DFT results

Eu<sub>2</sub>BiSb<sub>2</sub> in Immm, No. 71
functional: DFT-PBEsol
total magnetic moment per atom: 2.72 Bohr magnetons per atom